NbAs (space group I41md), unsupported (100) film with a thickness of 0.69 nm, made, number of atomic layers N = 4
functional: RPBE on rescaled r²SCAN geometries
remark: a slightly lower magnetic state may exist
density of states at the Fermi level: 0.985 states/(eV atom)

CoSi (space group P213), randomly placed Co atoms on Si sites, 12.0 per 100 lattice sites, or 24% of the Si sites, begun with parallel moments
functional: r²SCAN on PBEsol geometries
remark: this functional tends to overestimate metals' moments
density of states at the Fermi level: 0.55 states/(eV atom)

Ni2Al3 (space group P-3m1), Ni lattice sites left vacant at random, 3.0 defects per 100 lattice sites, i.e. 8% of the Ni sublattice
functional: PBEsol
density of states at the Fermi level: 0.30 states/(eV atom)

Mo (space group Im-3m), freestanding [111]-oriented nanowire, 1.18 nm in diameter,, 19 atoms per unit cell
functional: PBEsol on rescaled r²SCAN geometries
density of states at the Fermi level: 0.959 states/(eV atom)

structurally amorphous Ta54Si36C10, from a melt-quench simulation
functional: PBEsol
remark: a learned potential made the glass
density of states at the Fermi level: 0.46 states/(eV atom)

Co (space group Fm-3m), freestanding [100]-oriented nanowire, 0.73 nm in diameter,, 14 atoms per unit cell
functional: r²SCAN on rescaled PBEsol geometries
density of states at the Fermi level: 0.923 states/(eV atom)

W (space group Im-3m), freestanding [111]-oriented nanowire, 0.86 nm in diameter,, 10 atoms per unit cell
functional: PBEsol + non-self-consistent spin-orbit coupling on rescaled r²SCAN geometries
density of states at the Fermi level: 1.03 states/(eV atom)

WC (space group P-6m2), randomly distributed substitutional Cl on C sites, 2.9 defects per 100 lattice sites, i.e. 6% of the C sublattice
functional: LDA on PBEsol geometries
density of states at the Fermi level: 0.14 states/(eV atom)

RhSi (space group P213), unsupported (111) film with a thickness of 1.08 nm, made, 16 atomic planes, top and bottom surfaces differ, upper one terminated by Rh and cut 0.81 Å above the nearest underlying Si plane
functional: PBEsol on rescaled r²SCAN geometries
density of states at the Fermi level: 0.541 states/(eV atom)

Ir (space group Fm-3m), freestanding [100]-oriented nanowire, 1.68 nm in diameter,, 60 atoms per unit cell
functional: RPBE on rescaled r²SCAN geometries
density of states at the Fermi level: 0.915 states/(eV atom)

Ru (space group P63/mmc), randomly distributed substitutional Si on Ru sites, c = 12.0/100 per lattice site
functional: PBEsol
density of states at the Fermi level: 0.84 states/(eV atom)

NiAl (space group Pm-3m), random distribution of interstitial carbon, defect-to-lattice-site ratio 6.1:100, DFT site search used to set the initial position
functional: PBEsol
remark: the interstitials may not be on their most stable site; many interstitials left their starting site; a cell changed shape, which a film might not allow; not fully relaxed
density of states at the Fermi level: 0.37 states/(eV atom)